DFT-HSE06 gives a pair made of Fe at the Ga position and S at the N position (Fe_Ga–S_N) in wurtzite GaN (P6_3mc) (q = +1, S = 5/2, approximately C_3v symmetry) a total net spin on iron atoms of 4.07 electrons, a total net spin on gallium atoms of 0.11 electrons, a total net spin on nitrogen atoms of 0.70 electrons and a total net spin on sulfur atoms of 0.12 electrons.
LAK on r2SCAN geometries gives an In atom (bonded to 6 O; 3.81 Å from the defect) at an O vacancy holding one H (charge +1; as H on metal; the missing O was bonded to 4 In; nearest metals In at 2.0 Å, In at 2.4 Å, In at 2.5 Å, In at 2.6 Å and In at 3.4 Å) in amorphous In2O3 (a-In2O3) (remark: such values missed their lab check, which had only other elements; a learned potential made the glass) a QCC C_Q for In-115 of 167 MHz.
DFT-r2SCAN predicts that a freestanding [110]-oriented nanowire, 0.65 nm in diameter, of Ta2Si (I4/mcm) (modeled as a periodic Ta12Si6 cell of 18 atoms) (remark: not checked against measurements; magnetic here, unlike the bulk, perhaps spuriously) has an E − E_bulk per atom at 0 K of 1.813 eV per atom and an effective surface energy γ_eff at 0 K (excess energy per nominal area) of 2.94 J/m^2.
harmonic transition-state theory on RPBE//rev-vdW-DF2 predicts that the dissociation of adsorbed CH3OH into adsorbed CH2OH and H on CH2CHCH2-precovered Ir(211) (1.8 CH2CHCH2 per nm²) (supercell area of 1.09 nm²) (remark: any barrier to entering the layer is left out) has a log10 of the reactive sticking coefficient at 300 °C, neglecting site blocking by the layer of -8.8.
DFT-r2SCAN gives Hf (P6_3/mmc) (sheared along [-12-10] on (10-10), cell otherwise free to relax) a bond length d of the most stretched Hf–Hf pair at a shear strain of 11.2% of 3.397 Å, a bond length d of the most stretched Hf–Hf pair at a shear strain of 12.2% of 3.425 Å and a bond length d of the most stretched Hf–Hf pair at a shear strain of 14% of 3.476 Å.
HSE06 ΔSCF gives a C atom (bonded to 1 P at 1.80 Å and 3 Si at 1.90 to 1.96 Å; bonded to the added P; 1.3 Å into the 4H-SiC from the interface at the Si face (0001) of 4H-SiC) at a C dangling bond (backed by three C, a C on a Si site of the top layer) with P in place of the C (charge +1; spin moment 1 μB; 0.8 Å into the 4H-SiC from the interface at the Si face (0001) of 4H-SiC) in a stack of SiO2 on the polar faces of 4H-SiC (model 4) (remark: atoms' shifts narrowly missed their lab check; one small model of the interface; the mean of any spin-split line) a C 1s core-level shift (CLS) referenced to the same atom in the defect-free cell of 0.72 eV.
r2SCAN+rVV10 gives Hf0.5Zr0.5O2:(La,H) in the polar Pca2₁ phase, 6.25% cation-site La and 3.12% anion-site H (fully relaxed, single Hf15Zr15La2O62H2 SQS) (remark: not checked against measurements) a B_H of 206 GPa and a Hill-averaged shear modulus of 106 GPa.
harmonic transition-state theory on optB88-vdW//rev-vdW-DF2 gives the reaction CH3OH* → CH3* + OH* on Ru(0001) precovered with 1.3 PhEt per nm² (1.59 nm² cell, PhEt: ethylbenzene) (remark: the same calculation in rev-vdW-DF2 missed its lab check on clean surfaces' barriers; only an estimate, as no saddle converged) a lg(k_fwd/s⁻¹) at 200 °C of 1.2, a lg(k_fwd/s⁻¹) at 300 °C of 3.1, a lg(k_fwd/s⁻¹) at 400 °C of 4.4, a log10 of the site-normalized backward rate constant in s⁻¹ at unit coverages, 300 °C of -3.9 and a log10 of the reactive sticking coefficient at 300 °C, neglecting site blocking by the layer of -7.7.
PBEsol on r2SCAN geometries predicts that Pd on Rh's site in RhSi (Pnma) (remark: not checked against measurements) has a solution energy of Pd relative to bulk Pd and bulk Rh of 0.45 eV.
HSE06 (relaxed in HSE06) predicts that F_O in amorphous In-Ga-Zn-O (In:Ga:Zn = 3:1:1) (3-fold O site, pre-defect bonds to In of 2.03/2.06/2.09 Å) (remark: a learned potential made the glass; not checked against measurements; one site in one model) has a Fermi level, counted upwards from the conduction band minimum, at which the ion takes two electrons and parts into a neutral O vacancy and a distant ion (charge +1) of 0.67 eV.
r2SCAN+rVV10 with HSE06 band edges gives Cu on Hf's site in 1T-HfS2 (P-3m1) (in the growth that favours it most, with chemical potentials relative to the elements of -0.41 eV for Cu and -5.1 eV for Hf) (remark: not checked against measurements) a formation energy E_f of the defect with charge +1 for a Fermi level at the top of the valence band of 2.34 eV, a formation energy E_f of the defect with charge 0 for a Fermi level at the top of the valence band of 2.41 eV, a formation energy E_f of the defect with charge -1 for a Fermi level at the top of the valence band of 2.71 eV and a defect formation enthalpy with the Fermi energy at midgap of 1.78 eV.
DFT-PBEsol predicts that an adsorbed Zr monomer at a type-B step (triangular microfacet) on Al(111) (remark: the same calculation in r2SCAN+rVV10 missed its lab check on barriers; the search for paths was incomplete; a lower site may have been missed; the adatom is metastable, as it's lower once it enters or rearranges the surface; a saddle lies slightly off the traced path) has a hop barrier on the terrace at the top of the step of 0.250 eV, a hop barrier for an adatom attached at the step's foot, moving along the step of 0.139 eV, an energy barrier for an adatom at the upper step edge to hop down to the lower terrace of 0.989 eV, a ΔE_ES for the hopping mechanism, E_TS(descent) − E_TS(terrace) of 0.986 eV, an activation energy for step descent via the exchange mechanism, starting at the upper edge of 0.002 eV and a saddle-point energy for step descent by exchange relative to the terrace-diffusion saddle point of 0.000 eV.
r2SCAN ΔSCF gives a Ga atom (neighbours O at 1.85, 1.87, 1.88 and 2.24 Å; H at 1.71 Å; nearest metal In at 3.02 Å; 1.71 Å from the defect) at an O vacancy holding two H (charge 0; as two H on metals; the missing O was bonded to 1 In and 2 Ga; nearest metals Ga at 2.1 Å, In at 2.1 Å, Ga at 2.4 Å, Ga at 3.2 Å and In at 3.7 Å) in a-In–Ga–Zn–O with cation ratio In:Ga:Zn = 3:2:1 (remark: not checked against measurements; a learned potential made the glass) a Ga 2p binding energy relative to the average for gallium in the defect-free film of -0.02 eV.
DFT-r2SCAN gives a pair made of Si at the Ga position and Zn at the Ga position (Si_Ga–Zn_Ga) in cubic GaAs (charge 0, Cs symmetry, local vibrational mode: the highest of 3) a kinetic energy distribution (KED) fraction for the Si atom in the defect of 0.82, a mode kinetic energy fraction on As at 2.37 Å from the defect's Si of 0.11, a mode kinetic energy fraction on As at 2.40 Å from the defect's Si of 0.04 and an angle of the mode eigenvector to a ⟨110⟩ axis at the defect's silicon atom of 17 deg.
HSE06-D3(BJ)//r2SCAN+rVV10 predicts that the ligand transfer O* + COF2 → O-COF* + F*, which hands F to a top Zr atom (originally bonded to 6 O) on bare monoclinic ZrO2(-111) (1.33 nm² cell) (remark: not checked against measurements) has an adsorption energy before reaction (negative if bound) of -1.85 eV and a best-site reaction energy, ΔE_r, with the separated reactants as the zero of energy of -3.00 eV.
r2SCAN+rVV10//rev-vdW-DF2 predicts that the splitting of surface-bound Si3H8 into adsorbed SiH3SiHSiH3 and one hydrogen adatom on the silicon-terminated (112) face of tetragonal WSi2 precovered with 12.9 oxygen atoms per square nanometer (supercell area of 1.24 nm²) (remark: the same calculation in rev-vdW-DF2 missed its lab check on clean surfaces' barriers; the surface itself rearranges; may include a further rebuilding of the surface; it binds differently on the clean surface) has a TS energy shift, covered minus clean surface, gas-referenced of 0.54 eV.
DFT-HSE06 predicts that vanadium at the Sn position in rutile SnO2 (P4_2/mnm) (most favourable atomic arrangement for each defect charge) (remark: the supercell may bias an open shell's anisotropy; not checked against measurements) has a min eig(P_ij), elastic dipole tensor, q = -1, E_F − E_VBM = 0 (positive for expansion) of -4.3 eV, a middle principal elastic dipole moment at charge -1, Fermi level at VBM (sign convention: positive expands the crystal) of -3.9 eV and a largest elastic dipole eigenvalue at charge -1, Fermi energy at the valence-band maximum (positive if the lattice expands) of -2.5 eV.
HSE06 on r2SCAN geometries predicts that a Zn atom (bonded to 4 O at 1.97 to 1.98 Å) in amorphous GaZnO_x (Ga/Zn = 1/1) (melt-quench model no. 5, without defects) (remark: such values missed their lab check; a learned potential made the glass) has a ⁶⁷Zn quadrupole coupling C_Q (eQV_zz/h) of 6.8 MHz.
RPBE on rescaled r2SCAN geometries gives a freestanding 1.22 nm thick membrane with (100) surface orientation, made of PtAl (P2_13) (10 atomic planes, top and bottom Al/Pt-terminated and truncated 0.92 Å above the next Al/Pt plane, ordered H adatoms on the top face at a coverage of 4.2 nm⁻², 300 K, in-plane transport along the less conducting <100> axis) (remark: not checked against measurements) a ballistic conductance per width G/W at -0.2 eV relative to the Fermi level of 4.34 G₀/nm, a ballistic conductance per width G/W at -0.1 eV relative to the Fermi level of 4.02 G₀/nm, a ballistic conductance per width G/W at +0.1 eV relative to the Fermi level of 4.90 G₀/nm and a ballistic conductance per width G/W at +0.2 eV relative to the Fermi level of 5.17 G₀/nm.
PBEsol on r2SCAN+rVV10 geometries gives a short-circuited metal-insulator-metal stack (metal: Pt(111), insulator: wurtzite AlN(0001)) (8 cation planes thick, fcc Pt strained to fit the film, single domain, with 1/3 F added for each outermost cation at its top interface, polarized away from the top interface) (remark: not checked against measurements; an interface reacted) an out-of-plane electric field E_z inside the film (negative if antiparallel to P) of 2.4 MV/cm.
LAK on r2SCAN geometries predicts that a Ga atom (bonded to 4 O; 3.97 Å from the defect) at an O vacancy holding one H (charge +1; as H on metal; the missing O was bonded to 1 Ga and 3 Zn; nearest metals Ga at 1.8 Å, Zn at 2.0 Å, Zn at 2.5 Å, Zn at 2.7 Å and Ga at 3.2 Å) in amorphous GaZnO_x (Ga/Zn = 1/5) (remark: such values missed their lab check; a learned potential made the glass) has a quadrupole interaction constant C_Q of the ⁷¹Ga nucleus of -15.5 MHz.
DFT-HSE06 predicts that a Ga atom (bonded to 2 O at 1.83 to 2.06 Å and 2 N at 1.90 Å; 2.0 Å from the defect's centre; 0.8 Å into the GaN from the interface at the Ga face (0001) of GaN) at an N vacancy (charge +3; 1.3 Å into the GaN from the interface at the Ga face (0001) of GaN) in a stack of GaN with SiO2 films on its polar faces (remark: one small model of the interface; includes a wider rearrangement of the stack; atoms move off their sites) has a ground-state intrinsic atomic orbital (IAO) charge on the gallium atom of 1.03 e.
DFT-r2SCAN predicts that a pair made of Hf at the Al position and Zr at the Al position (Hf_Al–Zr_Al) in sapphire (Al2O3) (most favourable atomic arrangement for each defect charge) (remark: the supercell may bias an open shell's anisotropy; not checked against measurements) has a slope of defect formation energy vs. (001) biaxial tensile strain, charge state -1, Fermi level at VBM of -688 meV/%, a strain derivative of the defect formation energy for uniaxial stress along [100] (tensile strain positive), charge state -1, E_F at the VBM, minimum over defect orientations of -284 meV/% and a formation energy change per unit tensile strain under [100] uniaxial stress, highest value over orientations, q = -1, E_F at the valence band maximum of -220 meV/%.
DFT-r2SCAN gives C on O's site with added H near the interface of amorphous HfO2 on amorphous InGaZnO4 (0.9 Å into the amorphous InGaZnO4 from interface 1) (remark: one site in one model; shallow levels aren't counted; the passivant doesn't stay bonded at the defect; includes a wider rearrangement of the stack; its depth differs with its charge) a most stable defect charge state with the Fermi energy at the amorphous InGaZnO4 valence-band edge of 7 e and a stable charge state at the CBM of amorphous InGaZnO4 of 5 e.
HSE06 on r2SCAN geometries predicts that an O atom (bonded to 2 In and 2 Zn at 2.04 to 2.13 Å) in a-In–Ga–Zn–O with cation ratio In:Ga:Zn = 2:1:2 (melt-quench model no. 5, without defects) (remark: such values missed their lab check; a learned potential made the glass) has a ¹⁷O quadrupole coupling constant (C_Q) of -2.62 MHz.
PBEsol on r2SCAN geometries gives Nb at the Rh position (Nb_Rh) in RhAl (Pm-3m) (remark: not checked against measurements) a solution energy of Nb relative to bulk Nb and bulk Rh of 2.92 eV.
r2SCAN+rVV10 gives the etch step HF(g) → F (on 1 Ga) + H (on 1 As) (HF splitting its H-F bond, starting over Ga and As) on bare In0.5Ga0.5As(110) (1.46 nm² cell) (remark: the alloy is an ordered stand-in; charges from the smooth valence density) a Bader charge of the reacting As atom at the transition state of -0.64 e, a Bader charge of the reacting Ga atom at the transition state of 0.93 e, a Bader charge of the reacting F atom at the transition state of -0.74 e and a Bader charge of the reacting H atom at the transition state of 0.31 e.
r2SCAN+rVV10 gives the band of the rock of CH3 bonded to Si (mixed with the antisymmetric Si-C stretch of CH3 bonded to Si; bend of OH bonded to two Hf; the 2nd highest in wavenumber of 3 such; 2 modes per cell) at the reacting site after the step O-H* + SiMe3(NMe2) → O-SiMe3* + HNMe2 on amorphous HfO2 with a surface OH density of 6.7 nm⁻² (1.2 nm² surface cell) (remark: such values missed their lab check in r2SCAN+rVV10; one small patch, and a learned potential made the glass; the product may have lower forms) a lower end of the band's harmonic frequency range of 739 cm⁻¹ and a highest harmonic normal-mode frequency within the band of 749 cm⁻¹.
HISS predicts that Si on Hf's site near the interface of monoclinic HfO2(001) on amorphous SiO2 (5.8 Å into the monoclinic HfO2 from interface 1, at a site bonded to 7 O) (remark: one site in one model; a metastable level in HSE06; its depth differs with its charge; the same calculation in HSE06 missed its lab check) has a CTL (+1/0) relative to the m-HfO2 VBM of 1.33 eV.
ωB97M-V/SMD//B3LYP-D4 gives the first-TS structure for aqueous H2O2 etching of the Zr-O bond in Zr(OH)F2-OZr(OH)3, modelling ZrO2, with the O-O bond of H2O2 intact (3 further explicit waters, etchant at 1 mol/L, a path on which the metal first binds the new group; at this point: Zr-O forms) a Zr-O Wiberg bond order (bond to the leaving group) of 0.94, an IAO-derived charge of the zirconium center of 1.85 e, an IAO charge q(O) of the leaving atom of -0.82 e and a Zr-O WBO (bond being formed) of 0.09.
HSE06+rVV10 on r2SCAN+rVV10 geometries gives one Ca atom on free-standing monolayer 1H-WS2 with O in place of one S of the upper face (where it lands from above, in a periodic sheet of 81 atoms) (remark: the spin state depends on the k-mesh) an E_HOMO − E_vac (atom side) of -3.73 eV and an E_LUMO vs. vacuum level on the side with the atom of -3.46 eV.
r2SCAN+rVV10 + harmonic transition-state theory predicts that an O dangling bond (backed by two Hf) near the interface of amorphous HfO2 on monolayer WS2 (1.5 Å into the amorphous HfO2 from interface 2, total charge 0, reaction: O-H → bare O + H on a nearby anion) (remark: one path at one site in one model; only H's modes are counted; no tunnelling; not checked against measurements) has a H/D KIE for the forward step at 125 °C of 4.0 and a H/D KIE for the forward step at 400 °C of 2.5.